Task: estimate the MACE-MPA-0+D3(BJ) (machine-learned potential) result for MgSe2Zn in P63mc (external pressure of 4 GPa).
Answer: mean atomic volume 23.0 Å³/atom